Zn3Al2S5Se (R3, No. 146), (0001) plane strained biaxially by -0.5% by r2SCAN => (0001) out-of-plane strain 0.247 %
SnPtS2Te2 (P3m1, No. 156), (0001) plane strained biaxially by -1% by r²SCAN+D3(BJ) => (0001) out-of-plane strain 1.411 %
Zr3Ti3Ge2As (P-62m, No. 189), (0001) plane strained biaxially by -1% by r2SCAN => (0001) out-of-plane strain 1.134 %
BaCN2 (R-3m), +0.5% biaxial strain in the (0001) plane by HSE06 => (0001) out-of-plane strain -0.395 %
germanium(IV) selenide (GeSe2) (P63mc, No. 186), (0001) plane strained biaxially by -3% by r²SCAN+rVV10 => (0001) out-of-plane strain 2.179 %
yttrium monoaluminate (YAlO3) (R-3c, No. 167), (0001) plane strained biaxially by -1.2% by HSE06 => (0001) out-of-plane strain 0.605 %
barium metatantalate (BaTa2O6) (P-31m, No. 162), (0001) plane strained biaxially by +0.8% by r2SCAN => (0001) out-of-plane strain -0.842 %
In5AlP4As2 (P3m1, No. 156), (0001) plane strained biaxially by +2.4% by HSE06 => (0001) out-of-plane strain -1.176 %